Simulation summary

Ag$_2$Co$_2$Cu$_3$ (I4mm) / PET-OMat-S (machine-learned potential) / c$_{44}$: 66.16 GPa / ν (Hill average): 0.345 / polycrystalline P-wave velocity: 4.528 km s⁻¹ / transverse elastic wave velocity in the polycrystal: 2.202 km s⁻¹ / Debye temperature Θ$_D$ from the average sound velocity: 310.7 K
Cr$_8$Ni (I4/mmm) / MACE-MPA-0 (machine-learned potential) / c$_{44}$: 84.63 GPa / ν (Hill average): 0.270 / polycrystalline P-wave velocity: 6.268 km s⁻¹ / transverse elastic wave velocity in the polycrystal: 3.521 km s⁻¹ / Debye temperature Θ$_D$ from the average sound velocity: 513.8 K